{"formula": "Sr2NI(0001)/CuGaSe2(101)", "xc": "r2SCAN+rVV10 with HSE06 band edges", "valence band step from CuGaSe2 to Sr2NI [eV]": -0.716, "conduction band step from CuGaSe2 to Sr2NI [eV]": 0.719}
{"formula": "Ba2ZrS4(001)/CrI3(0001)", "xc": "r2SCAN+rVV10 with HSE06 band edges", "valence band step from CrI3 to Ba2ZrS4 [eV]": 0.602, "conduction band step from CrI3 to Ba2ZrS4 [eV]": 0.485}
{"formula": "Zn(0001) on SrMoO4(112) (scheelite structure)", "xc": "r2SCAN+rVV10 with HSE06 band edges", "barrier height Φ_Bn [eV]": 1.09}
{"formula": "AlAs(110) with a MgCu2(110) overlayer", "xc": "r2SCAN+rVV10", "shortest distance across the interface [Å]": 2.39, "interface dipole potential [eV]": -0.314}
{"formula": "AlO2H(100) with a δ-NbN(100) overlayer, coincidence cell 2", "xc": "r2SCAN+rVV10", "remark": "this method failed a lab check: work of separation", "interfacial work of separation [J/m²]": 0.815}
{"formula": "2H-CuScO2", "sg": "P63/mmc", "xc": "r²SCAN", "D_calc [g/cc]": 4.59, "formation energy with respect to competing phases [meV atom⁻¹]": 12, "energy of cohesion [eV/atom]": 5.99}
{"formula": "ZnF2(101)/monoclinic Ga2O3(100)", "xc": "r2SCAN+rVV10 with HSE06 band edges", "valence band step from Ga2O3 to ZnF2 [eV]": -0.794, "conduction band step from Ga2O3 to ZnF2 [eV]": 1.19}
{"formula": "P4/mmm MnPt(101) on P212121 BaSiO3(001)", "xc": "r2SCAN+rVV10 with HSE06 band edges", "remark": "this method failed a lab check: a barrier's change between two metals on one substrate", "barrier height Φ_Bn [eV]": 1.42, "barrier height Φ_Bp [eV]": 5.04}